{"compound": "disodium hydrogen phosphate", "space_group": "P21, no. 4", "method": "r2SCAN+SOC", "spin-splitting energy ΔE (VB) [meV]": 0.00, "conduction-band spin splitting Δc [meV]": 0.00}
{"compound": "MgAgGa2", "space_group": "I4/mmm, no. 139", "method": "r²SCAN", "ħω_p (intraband, unscreened) [eV]": 7.64, "smallest eigenvalue of the unscreened plasma frequency tensor [eV]": 6.59, "lowest plasmon energy ħω_pl [eV]": 12.39, "plasmonic FOM (−Re ε/Im ε) at 633 nm": 1.4, "solar energy absorption of an opaque layer [%]": 15, "T_lum (film thickness 10 nm) [%]": 14}